DFT-PBEsol predicts that In2 Ni3 Sn1 in P6/mmm, hexagonal has an energy of formation of -0.25 eV per atom.
hybrid DFT (HSE06) predicts that Ag1 In1 Mn1 S3 in P1, triclinic ((001) plane strained biaxially by -1%) has a largest spin moment on one atom of 4.427 μB, an energy relative to the unstrained cell of 1.247 meV/atom and a mean in-plane stress, positive in tension of -0.834 GPa.
PET-OMAD-S (machine-learned potential) gives In1 Lu1 N4 Sc2 in I4/mmm, tetragonal an energy of formation of -1.36 eV per atom.
hybrid DFT (HSE06) gives Ag1 Al2 Cu1 O4 in I-4, tetragonal an energy of formation of -1.98 eV per atom.
r2SCAN+D3(BJ) predicts that CaHgF4 in P4/mmm has a volume of 13.8 Å³ per atom.
DFT (r2SCAN) predicts that Ag1 Cd1 K1 S2 in P2/c, monoclinic has a static permittivity of 9.2.
vdW-DF2 gives Lu1 S4 Sc2 in C2/m, monoclinic a volume of 22.5 Å³ per atom.
TM predicts that Mo1 Sb1 Zn1 in I4mm, tetragonal has a density of states within about 0.2 eV of the Fermi level of 0.788 states/eV per atom and a mean Fermi velocity of 2.600 10⁵ m/s.
DFT (r2SCAN) predicts that Ba2 Cu1 P2 Zn1 in P-6m2, hexagonal has a net moment of 0.07 μB per atom.
LDA+U gives Ba3 In1 O1 in Pm-3m, cubic a bulk modulus of 41 GPa.
RPA@r2SCAN gives Ta4Au in I4/m an energy of formation of 0.00 eV per atom.
GFN1-xTB (tight binding) gives GaAl3As2PSb in Pm (remark: without LO-TO splitting) a top optical phonon of 406 cm⁻¹.
hybrid DFT (HSE06) gives arsenopyrite-type FeAsTe a shortest distance from Te to its first shell of neighbours of 2.561 Å and a longest distance from Te to its first shell of neighbours of 2.658 Å.
DFT (r2SCAN) gives NbVIr2O8 in Immm a volume of 10.8 Å³ per atom.
RS-DDH gives MgCdSe2 in Pc a calculated band gap of 2.43 eV.
DFT-PBEsol predicts that Al1 Co1 Mn2 in F-43m, cubic (uniaxially strained by -1% along [001]) (remark: doubtful; without LO-TO splitting) has a top optical phonon of 384 cm⁻¹.